Computed values

Mo2Ti3 (R-3m) | MACE-MPA-0 (machine-learned potential) | ΔHf: -0.11 eV atom⁻¹
MgAuZn2 (I-4m2) | DFT-PBEsol | elastic tensor component C13: 84.79 GPa | elastic tensor component C33: 114.7 GPa | elastic tensor component C44: 42.60 GPa | free-carrier plasma energy averaged over all directions: 7.441 eV | in-plane Drude plasma frequency: 7.875 eV | Drude plasma energy ħω_p along the c axis: 6.484 eV
Ni5Re (Cmmm) | DFT (r2SCAN) | ΔHf: 0.06 eV atom⁻¹
CsCl-type InRh, biaxially strained by -3% in the (001) plane | SevenNet-0 (machine-learned potential) | lowest q = 0 optical phonon frequency ν_opt (minus sign if imaginary): 148.0 cm^-1
Al2MoRh3 (P4/mmm) | BEEF-vdW | calculated band gap Eg: 0.00 eV
B6Nb2W (R-3m) | HISS+SOC | calculated band gap Eg: 0.00 eV
Ga6O12Sr4Te (I-43m) | MGGAC | conduction-band effective mass: 0.40 mₑ
BaCuAs2 (Cmcm), -1.5% biaxial strain in the (001) plane | hybrid DFT (HSE06) | calculated band gap Eg: 0.00 eV
CdB (R-3m), on the lattice of MgB | DFT-PBEsol | ρph(300 K) in the ab plane: 6.531 μΩ-cm | phonon-limited electrical resistivity ρc at 300 K: 6.560 μΩ-cm | dimensionless electron–phonon coupling λel-ph: 0.817 | conduction-electron mean free path at 300 K: 16.37 nm
BaNiO4Sr2 (C2/c) | rigid-ion Morse (force field) | transverse elastic wave velocity in the polycrystal: 2.356 km s⁻¹ | Debye temperature (elastic): 304.9 K
AlCuPt (Ama2) | DFT (r2SCAN) | ΔHf: -0.62 eV atom⁻¹
BaCo2GeP (I4mm) | DFT-PBEsol (remark: without LO-TO splitting) | highest optical phonon frequency at Γ: 409 cm^-1
Ba3GeO (Pm-3m) | DFT-PBEsol | polycrystalline longitudinal sound velocity: 3.750 km s⁻¹ | transverse elastic wave velocity in the polycrystal: 2.200 km s⁻¹ | Debye temperature (elastic): 234.1 K
BaPt2As (I-42d), at 0.5 GPa | DFT-PBEsol (remark: doubtful) | electronic density of states near the Fermi level (within about 0.2 eV): 0.323 states/eV per atom
AsAuK2 (Cmcm) | PET-MAD-S 1.6 (machine-learned potential) (remark: without LO-TO splitting) | highest optical phonon frequency at Γ: 206 cm^-1
GaV5 (Cmmm) | PET-OMat-S (machine-learned potential) | lowest q = 0 optical phonon frequency ν_opt (minus sign if imaginary): 123.8 cm^-1